Crystal  Space group  Theory  Remark  Net magnetic moment [μB/atom]
hexagonal PrPdAl  P-62m  r2SCAN  4f moments left out  0.0
triclinic Be35FeSe36  P1  r2SCAN  -  0.0
cubic RuSeS  P213  r2SCAN  -  0.0
chalcopyrite CuBSe2  -  HSE06+D3  -  0.0
orthorhombic Pt15VSe16  Fmm2  r2SCAN  the magnetic order is undecided  0.1
tetragonal ZnGa2S4 (zinc thiogallate)  P-42m  r2SCAN+rVV10  -  0.0
ZrTa2C2  Immm  r2SCAN  -  0.0
orthorhombic Mg3Rh3Ga  Cmmm  LDA  -  0.0